With a collision-limit estimate on PBE0-D3(BJ), we obtain for the gas-phase reaction GaMe2(Me-amd) → GaMe2 + Me-amd (Me-amd: N,N'-dimethylacetamidinato) (remark: not checked against measurements) a log10(k∞,max/s⁻¹) at 200 °C of -23.5, a log10(k∞,max/s⁻¹) at 300 °C of -16.0 and a log10(k∞,max/s⁻¹) at 400 °C of -10.7.
With r²SCAN-D4/SMD//B3LYP-D4, we obtain for the H₃PO₄-promoted aqueous hydrolysis of the Si-Si bond of SiH₂(SiH₃)-SiH₃ (Si cluster model) (3 further explicit waters, etchant at 1 mol/L, an alternative to the lowest path found, direct path with no adduct) (remark: this method missed its lab check) an overall free-energy barrier ΔG‡ (25 °C, largest climb from the reactants or any earlier minimum) of 152.3 kJ mol⁻¹.
With r2SCAN, we obtain for vacancy-mediated migration of cobalt in Al₃Sc (Pm3̄m) (on Al's site, paired with a vacancy of Al) (remark: not checked against measurements; activation energies built on it missed their lab check) a migration energy for three-dimensional diffusion of 1.39 eV and a highest transition-state energy among the impurity hops, referenced to the ground-state impurity–vacancy complex of 1.39 eV.
Calculations on LiNbO₃ (R3c) (LiNbO3-type structure, in biaxial tension in (10-10), equal strains in the plane, free along its normal) with r2SCAN yield a frequency of the softest non-translational phonon mode in a small supercell under 6% biaxial strain (negative values denote imaginary modes) of 2.43 THz.
Calculations on the decomposition step of surface-bound cyclic CCHCHCHCH to cyclic CCCHCHCH plus adsorbed H on Rh(211) with rev-vdW-DF2 (remark: not checked against measurements) yield a surface reaction energy ΔE, each adsorbate in its own cell of 0.24 eV.
With transition-state theory on r²SCAN+rVV10 (no better than guessing on published processes), we obtain for the initial uptake of tricarbonyl(trimethylenemethane)ruthenium after the inhibitor benzaldehyde (100 Pa; a layer with a one-molecule gap in each cell wherever it stays) on bare Ru(0001) versus methylated amorphous SiO₂ (a model of SiOCH), with 2.8 Si-CH₃ and 1.4 OH per nm² (precursor at 10 Pa) (remark: this method missed its lab check on sticking probabilities; first steps on ideal surfaces, not a film's selectivity; one patch of a glass that a learned potential made; the slab may have a lower form; this approach missed its lab check on selectivity; uptake on Ru(0001) may be too high; uptake on SiOCH is rough) a log10 of the ratio of the uptake rate on Ru(0001) to that on SiOCH at 150 °C of 10.1.
Calculations on the etch step (*Ge)SiCl3 + *Ge-Cl → *Ge-*Ge + SiCl4(g) (SiCl4 leaving, with a neighbour's Cl; once the site has reacted with 2 Cl2; Ge in place of three of the site's Si neighbours) on (2×1) Si(100) with Cl on every dimer atom, one each (1.18 nm² cell) with RPBE//r²SCAN+rVV10 (remark: not checked against measurements; includes the strain of a crowded layer; other bonds change too) yield an energy change of the surface reaction up to the adsorbed products, without desorption of -2.82 eV.
Calculations on Cr on Si's site in 4H-SiC (P63mc) (on the quasi-cubic site of Si, net spin 2 μB at charge 0 and 3 μB at charge -1) with r2SCAN yield a mass-weighted displacement ΔQ between charge states 0 and -1 of 0.68 amu^½ Å and a maximum atomic displacement between charge states 0 and -1 of 0.09 angstrom.
With ωB97X-D3(BJ), we obtain for the reactant complex of the gas-phase ligand exchange ScCp2Cl + AlH3 → ScHCp2 + AlH2Cl (singlet) a r_Al–Cl (bond formed during the reaction) of 3.59 angstrom and a Mayer bond order of the Al–Cl bond formed in the reaction of 0.00.
With HSE06 on r²SCAN geometries, we obtain for an In atom (bonded to 6 O at 2.10 to 2.46 Å) in amorphous 4:2:3 indium-gallium-zinc oxide (defect-free, quenched sample 2) (remark: such values missed their lab check, which had only other elements; a learned potential made the glass) a ¹¹⁵In C_Q of -215 MHz.
With r²SCAN+rVV10, we obtain for La-doped wurtzite AlN with La on 8.33% of cation sites ((0001) film at +3% biaxial strain, one quasi-random Al44La4N48 cell, uniform polarization reversal through the layered hexagonal structure) a saddle-point volume per cation site of 20.86 Å3, a c/a at the transition state of 1.371 and a calculated band gap E_g (at the transition state) of 2.81 eV.
With r2SCAN, we obtain for an O atom (bonded to 2 In and 1 Zn; 2.61 Å from the defect) at interstitial H (charge -1; as H on metal; nearest metals In at 1.8 Å, In at 2.0 Å, Ga at 3.0 Å, Ga at 3.0 Å and In at 3.1 Å) in a-InGaZnO₄ (remark: not checked against measurements; a learned potential made the glass; usually not the lowest form at this charge; includes a lasting rearrangement of the glass; without the cell's charged background, about 0.2 eV higher per unit of positive charge; with the core hole its sign may differ) an initial-state ΔBE(O 1s) vs. the O mean in the defect-free film of -0.58 eV and an O 1s binding energy shift without final-state effects, relative to the same atom in the absence of the defect of -0.44 eV.
With B2GP-PLYP-D3(BJ)//ωB97X-D3(BJ), we obtain for the gas-phase ion-pair formation e⁻ + IrCp(CO)(SMe2) → IrCp(SMe2)⁻ + CO⁺ + e⁻ (remark: not checked against measurements) a thermodynamic threshold (T = 0 K) of 16.43 eV.
With transition-state theory on CCSD(T)//PBE0-D3(BJ), we obtain for the gas-phase reaction BiH2(OtBu) → BiH2(OH) + Me2C=CH2 (remark: not checked against measurements) a log10(k∞/s⁻¹) at 200 °C of -12.9, a log10(k∞/s⁻¹) at 300 °C of -8.3 and a log10(k∞/s⁻¹) at 400 °C of -5.0.
With HSE06 on r²SCAN+rVV10 geometries, we obtain for polar orthorhombic (Pca21) ZrO2 with Ge on 6.25% of the cation sites ((111) film at 0% biaxial strain, one quasi-random Zr30Ge2O64 cell, uniform polarization reversal through the tetragonal structure) a calculated band gap E_g (at the transition state) of 5.59 eV.
With HSE06, we obtain for wurtzite AlN with Sb on 16.7% of the cation sites (stress-free, one quasi-random Al40Sb8N48 cell, single domain) (remark: not checked against measurements) an elastic stiffness constant C11 of 315 GPa, an elastic stiffness constant C12 of 111 GPa, an elastic stiffness constant C13 of 97 GPa, an elastic stiffness constant C33 of 332 GPa and an elastic stiffness constant C44 of 93 GPa.
With binary-encounter-Bethe (BEB) theory on Hartree-Fock orbitals with an ωB97M-V threshold, we obtain for gaseous YH (name: yttrium monohydride) (remark: not checked against measurements; Hartree-Fock's electronic state may differ from DFT's) a peak electron-impact TICS of 7.47 Å² and an electron kinetic energy at the ionisation cross-section peak (E_peak) of 34 eV.
Calculations on the gas-phase dissociation Ta(SH)2⁺ (rearranged) → Ta(SH)⁺ + SH with ωB97M-V//ωB97X-D3(BJ) (remark: not checked against measurements; unsure, as CCSD(T) disagrees) yield a reaction energy for dissociation at 0 K of 4.80 eV.
Calculations on Ti on Ga's site in beta-Ga2O3 (C2/m) (octahedral Ga site, charge +1, no free-carrier scattering, 1e20 defects/cm³, averaged over directions) with r²SCAN + T-matrix and Boltzmann transport (remark: this method missed its lab check on dopants that give free carriers; the defect's scattering is probably a little low; the change in the bonds probably reaches beyond the atoms calculated) yield a phonon heat conductivity at a temperature of 200 K of 29.6 W m⁻¹ K⁻¹, a phonon heat conductivity at a temperature of 400 K of 13.0 W m⁻¹ K⁻¹ and a phonon heat conductivity at a temperature of 600 K of 8.41 W m⁻¹ K⁻¹.
With r2SCAN, we obtain for an In atom (bonded to 6 O; 3.34 Å from the defect) at an O vacancy holding one H (charge -1; as H on metal; the missing O was bonded to 3 In; nearest metals In at 2.1 Å, In at 2.2 Å, In at 2.3 Å, In at 2.6 Å and In at 3.6 Å) in amorphous In-Ga-Zn oxide (In:Ga:Zn = 10:1:1) (remark: not checked against measurements; a learned potential made the glass; it may ionize in a larger cell; metals trap two of the electrons, and in HSE06 such forms are almost never as stable as charge +1; without the cell's charged background, about 0.2 eV higher per unit of positive charge; with the core hole its sign may differ) an initial-state ΔBE(In 1s) vs. the In mean in the defect-free film of -0.13 eV and an In 1s binding energy shift without final-state effects, relative to the same atom in the absence of the defect of 0.14 eV.
With r²SCAN+rVV10, we obtain for a Mo atom (bonded to 10 C, and to 3 Mo of the surface) of intact adsorbed Mo(C6H6)2 on Mo(110) (clean surface) (coverage 0.89 per nm²) (remark: partly dissociated, with a bond stretched by over 18%; at best metastable, as a reacted form is lower) a Mo-C bond length (min) of 2.21 angstrom, a largest bond length d(Mo–C) of 2.63 angstrom, a shortest bond length Mo-Mo (to the surface) of 2.79 Å, a longest bond length Mo-Mo (to the surface) of 3.28 Å and a height above the topmost non-hydrogen atom of the adsorbate-free surface of 2.5 angstrom.
With PBE0-D3(BJ)/SMD//B3LYP-D4, we obtain for the splitting of the silicon model compound SiHF₂-SiH₃ at the Si-Si bond by the OH⁻ anion in water (3 further explicit waters, etchant at 1 mol/L, an alternative to the lowest path found, associative path) (remark: this method missed its lab check; rough, as a constrained structure stands in for a saddle) an overall free-energy barrier ΔG‡ (25 °C, largest climb from the reactants or any earlier minimum) of 50.1 kJ mol⁻¹.
With transition-state theory on HSE06-D3(BJ)//r²SCAN+rVV10, we obtain for bis(dimethylamino)dimethylsilane adsorbed on methyl-terminated amorphous SiO₂ with residual OH (2.8 Si-CH₃ and 1.4 OH per nm²), a model of SiOCH (1.45 nm² cell) (remark: not checked against measurements; one patch of a glass that a learned potential made; the slab may have a lower form) an Arrhenius E_a for molecular desorption at 250 °C of 0.86 eV, a log10[k_des,mol (s⁻¹)] at 150 °C of 8.0, a log10[k_des,mol (s⁻¹)] at 250 °C of 10.0, a log10[k_des,mol (s⁻¹)] at 350 °C of 11.3 and a log10[k_des,mol (s⁻¹)] at 450 °C of 12.2.
With RPBE on rescaled rev-vdW-DF2 geometries, we obtain for one hydrogen atom incorporated on the nickel sublattice of NiSi at 0.3 Å below the Ni/Si-terminated (111) face (axes b < a < c, H sits at the side of the vacancy, whose formation is included) (remark: the same calculation in rev-vdW-DF2 missed its lab check on pure metals) a substitution energy (H taken from gaseous ½ H2, Ni returned to ferromagnetic solid Ni) of 1.00 eV and a solute segregation energy (zero at the corresponding site 4.0 Å deep, negative where this site is more stable) of -1.49 eV.
Calculations on the dissociation of gaseous TaO(NH₂)₃ into TaO(NH₂)₂ and NH₂ with CCSD(T)//ωB97X-D3(BJ) (remark: not checked against measurements) yield a 0 K bond dissociation energy of 4.42 eV.
Calculations on an adsorbed OH layer on Si-terminated h-MoSi₂(101̄1) (1.07 nm² cell) with r²SCAN+rVV10//rev-vdW-DF2 (remark: not checked against measurements; lies above a mixture of thinner and denser layers in rev-vdW-DF2) yield an average formation energy per adsorbate at a coverage of 5.6 nm⁻², relative to gas-phase H₂O and H₂ of -1.21 eV.
With r²SCAN ΔSCF on HSE06 geometries, we obtain for an O atom (bonded to 2 Si at 1.61 to 1.62 Å with an angle of 148°; 3.0 Å from the defect's centre; 2.6 Å into the amorphous Si4O5N2 from the interface) at an N dangling bond (backed by two Si) with S in place of the N (charge 0; 4.8 Å into the amorphous Si4O5N2 from the interface) in a stack of Si₄O₅N₂ on (001) silicon (remark: atoms' shifts narrowly missed their lab check; one small model of the interface) an O 1s binding energy shift relative to the average inside the defect-free amorphous Si₄O₅N₂ of -0.26 eV.
Calculations on the gas-phase reaction Ir(CH2CHCHCH2)Cp → Ir(CH2CHCHCH2) + Cp with a collision-limit estimate on PBE0-D3(BJ) with Lindemann falloff (remark: not checked against measurements) yield a common logarithm of an upper bound to k in s⁻¹ at 300 °C, N₂ bath gas at 100 Pa of -26.3.
With LAK on r²SCAN geometries, we obtain for In₂O₃ (Ia-3) doped on O sites at an atomic ratio Cl/(Cl + O) = 4.17% (1.9×10²¹ cm⁻³) (periodic array of neutral dopants, at the undoped r2SCAN lattice, no spin-orbit coupling) (remark: not checked against measurements) a change in energy with doping of the lowest level arising from valence band edge splitting of -0.103 eV, a weight of the lowest split VBM level in the spectral function of 18 %, a doping-induced shift of the second-lowest VBM-derived level of -0.045 eV and a spectral weight in the next-to-lowest level arising from valence band edge splitting of 74 %.
With r2SCAN, we obtain for hydrogen hopping between interstitial positions in Pt (Fm3̄m) (at the highest saddle for diffusion in three dimensions, H next to 6 Pt) (remark: run without spin, though r2SCAN would give the crystal moments) a lower vibrational energy ħω of H perpendicular to the migration path (host atoms fixed) of 86 meV and a higher vibrational energy ħω of H perpendicular to the migration path (host atoms fixed) of 100 meV.
Calculations on a Si dangling bond (backed by three O) near the interface of SiO2 on Si0.75Ge0.25(001) strained to Si (3.6 Å into the amorphous SiO2 from interface 2, total charge 0, reaction: Si• + H2 → Si-H + H) with r²SCAN+rVV10 (remark: one path at one site in one model; the products have a lower arrangement; the same calculation in HSE06 missed its lab check) yield a reverse reaction barrier of 0.08 eV and a reaction energy ΔE_r (E_FS − E_IS) of 0.39 eV.
Calculations on an inhibitor layer of ethanethiol (bound by EtSH → C2H5S* + ½ H2) on bare Cu(111) slab (1.48 nm² cell) with RPBE//r²SCAN+rVV10 (remark: r2SCAN+rVV10 missed its lab check on layers' densities and losses) yield a differential adsorption reaction energy per molecule, 4 → 4.7 molecules/nm² (negative = exothermic) of -0.14 eV, a differential adsorption reaction energy per molecule, 4.7 → 5.4 molecules/nm² (negative = exothermic) of -0.02 eV, a differential adsorption reaction energy per molecule, 5.4 → 6.1 molecules/nm² (negative = exothermic) of 0.12 eV and a differential adsorption reaction energy per molecule, 6.1 → 6.7 molecules/nm² (negative = exothermic) of 2.82 eV.